* MoAu₃ intermetallic (space group No. 194), cell parameters taken from MoIr₃: TPSS electronic density of states near the Fermi level (within about 0.2 eV) 0.946 states/eV per atom
* magnesium rhodium aluminum silicide (Mg₂Rh₄AlSi) (space group No. 123): AM05 electronic density of states near the Fermi level (within about 0.2 eV) 0.180 states/eV per atom
* TiPtAg (space group I4mm), on the lattice of TiNiAg: DFT-r2SCAN electronic density of states near the Fermi level (within about 0.2 eV) 0.438 states/eV per atom, mean Fermi velocity ⟨v_F⟩ 4.077 10⁵ m/s
* δ-Al₃Ni₂ (space group No. 164), [0001]–[112̄0] shear strain: +0.75%: DFT-r2SCAN electronic density of states near the Fermi level (within about 0.2 eV) 0.234 states/eV per atom, energy relative to the unstrained structure 0.229 meV/atom, τ_shear 0.740 GPa
* ordered Ge₀.₅Si₃.₅C (space group No. 160), -3% biaxial strain in (0001), no Poisson relaxation: DFT-HSE06 electronic density of states near the Fermi level (within about 0.2 eV) 0.080 states/eV per atom, energy relative to the unstrained structure 24.85 meV/atom, direction-averaged in-plane stress σ_ip (positive for tension) -8.354 GPa
* Ag₅Sn intermetallic (space group No. 189), ε_biax = -2% in the (0001) plane: vdW-DF-cx electronic density of states near the Fermi level (within about 0.2 eV) 0.304 states/eV per atom
* tungsten titanium carbide (W₃TiC₄) (space group No. 25): LAK electronic density of states near the Fermi level (within about 0.2 eV) 0.497 states/eV per atom
* TiIrGe (space group P-6m2), -1.5% uniaxial strain along [0001]: WC electronic density of states near the Fermi level (within about 0.2 eV) 0.635 states/eV per atom, mean Fermi velocity ⟨v_F⟩ 4.444 10⁵ m/s
* TaMo₂ intermetallic (space group No. 65): DFT-r2SCAN electronic density of states near the Fermi level (within about 0.2 eV) 0.471 states/eV per atom, Drude plasma energy ħω_p averaged over directions 7.458 eV, (ρλ)_avg over directions 7.795 10⁻¹⁶ Ω m²
* WCo₈ intermetallic (space group No. 139): DFT-PBEsol electronic density of states near the Fermi level (within about 0.2 eV) 1.226 states/eV per atom, spin polarization near the Fermi level -53.47 %, Voigt–Reuss–Hill shear modulus 125.7 GPa, Hill Young's modulus E_H 324.2 GPa, elastic stiffness c11 455.6 GPa, elastic stiffness c12 98.50 GPa
* hexagonal Pt₂Si: DFT-r2SCAN electronic density of states near the Fermi level (within about 0.2 eV) 0.197 states/eV per atom
* La₂Au₃Ga intermetallic (space group No. 25): DFT-PBEsol electronic density of states near the Fermi level (within about 0.2 eV) 0.636 states/eV per atom, Voigt–Reuss–Hill shear modulus 28.08 GPa, Hill Young's modulus E_H 75.76 GPa, Poisson's ratio (Voigt–Reuss–Hill average) 0.349, longitudinal wave velocity of the polycrystalline aggregate 3.267 km s⁻¹, aggregate shear-wave velocity V_S 1.574 km s⁻¹
* VNi5 (space group Cmmm): DFT-PBEsol electronic density of states near the Fermi level (within about 0.2 eV) 1.095 states/eV per atom, Voigt–Reuss–Hill shear modulus 106.7 GPa, Hill Young's modulus E_H 278.6 GPa, Poisson's ratio (Voigt–Reuss–Hill average) 0.305, longitudinal wave velocity of the polycrystalline aggregate 6.510 km s⁻¹, aggregate shear-wave velocity V_S 3.449 km s⁻¹
* molybdenum vanadium silicide (Mo₂VSi₆) (space group No. 21): LAK electronic density of states near the Fermi level (within about 0.2 eV) 0.286 states/eV per atom
* Cu₂HgPbS₂Te₂ (space group No. 42): LAK electronic density of states near the Fermi level (within about 0.2 eV) 0.350 states/eV per atom
* Be₂Pb₂P₃Sb (space group No. 5), cell parameters taken from Be₂Sn₂P₃Sb: optB88-vdW electronic density of states near the Fermi level (within about 0.2 eV) 0.066 states/eV per atom